First-principles data

HSE06 (relaxed in HSE06) run on substitutional fluorine impurity (F_O) in amorphous In-Ga-Zn-O of composition In:Ga:Zn = 3:2:1, site mean (remark: a learned potential made the glass; not checked against measurements; some of the neutral vacancies are shallow in r2SCAN, and may ionise in a larger cell) finished: Fermi level, counted upwards from the conduction band minimum, at which the ion takes two electrons and parts into a neutral O vacancy and a distant ion (charge +1) = 0.66 eV
DFT (r2SCAN) run on Cl-doped amorphous In-Ga-O (one Cl_O, In:Ga = 2:1), O site, original bond lengths Ga–O 1.85 Å, In–O 2.17 Å, In–O 2.18 Å, Ga–O 2.23 Å (remark: a learned potential made the glass; not checked against measurements; one site in one model) finished: Fermi level, counted upwards from the conduction band minimum, at which the ion takes two electrons and parts into a neutral O vacancy and a distant ion (charge +1) = 0.70 eV
hybrid DFT (HSE06) run on substitutional fluorine impurity (F_O) in amorphous In-Ga-Zn-O of composition In:Ga:Zn = 2:3:1, O site, originally CN = 3 with r(O–In) = 2.05, 2.08, 2.11 Å (remark: a learned potential made the glass; not checked against measurements; one site in one model) finished: Fermi level, counted upwards from the conduction band minimum, at which the ion takes two electrons and parts into a neutral O vacancy and a distant ion (charge +1) = 0.46 eV
hybrid DFT (HSE06) run on F-doped amorphous Ga-Zn-O (one F_O, Ga:Zn = 1:1), O site originally coordinated by two Ga at 1.83 and 1.84 Å and one Zn at 1.98 Å (remark: a learned potential made the glass; not checked against measurements; one site in one model; includes a lasting rearrangement of the glass) finished: Fermi level, counted upwards from the conduction band minimum, at which the ion takes two electrons and parts into a neutral O vacancy and a distant ion (charge +1) = -0.06 eV
DFT (r2SCAN) run on F occupying the oxygen site in underdense a-InGaZnO4 (ρ = 5.24 g cm⁻³), O site with d(O–Ga) = 1.82 Å and d(O–In) = 2.15, 2.19 Å in the defect-free cell (remark: a learned potential made the glass; not checked against measurements; one site in one model) finished: Fermi level, counted upwards from the conduction band minimum, at which the ion takes two electrons and parts into a neutral O vacancy and a distant ion (charge +1) = 0.74 eV
DFT (r2SCAN) run on substitutional fluorine impurity (F_O) in amorphous In-Ga-Zn-O of composition In:Ga:Zn = 1:4:1, O site originally coordinated by two Ga at 1.87 and 2.10 Å and one In at 2.18 Å (remark: a learned potential made the glass; not checked against measurements; one site in one model) finished: Fermi level, counted upwards from the conduction band minimum, at which the ion takes two electrons and parts into a neutral O vacancy and a distant ion (charge +1) = 1.11 eV
HSE06 (relaxed in HSE06) run on substitutional fluorine impurity (F_O) in amorphous In-Ga-Zn-O of composition In:Ga:Zn = 1:3:2, O site, original bond lengths 1.89 Å (Ga) and 1.99, 1.99, 2.00 Å (Zn) (remark: a learned potential made the glass; not checked against measurements; one site in one model) finished: Fermi level, counted upwards from the conduction band minimum, at which the ion takes two electrons and parts into a neutral O vacancy and a distant ion (charge +1) = 0.59 eV
HSE06 (relaxed in HSE06) run on substitutional fluorine impurity (F_O) in amorphous In-Ga-Zn-O of composition In:Ga:Zn = 2:1:1, site mean (remark: a learned potential made the glass; not checked against measurements) finished: Fermi level, counted upwards from the conduction band minimum, at which the ion takes two electrons and parts into a neutral O vacancy and a distant ion (charge +1) = 0.64 eV